DFT results

GeO4Si [No. 17], neutral O vacancy (next to 2 Si), 24-atom cell, μi = μi(pure element) / HSE06 hybrid DFT / ΔEf 5.6 eV